crystal; case; method; remark; segregation energy from a substitutional site in bulk IrAl (negative if bound) (most stable site) [eV]
substitutional Si at the Ir site of the Σ5 (310)[001] symmetric tilt grain boundary in CsCl-type IrAl; A = 0.85 nm² per solute; DFT-r2SCAN; "not checked against measurements; the solute relaxes over 1 Å off that site"; -2.59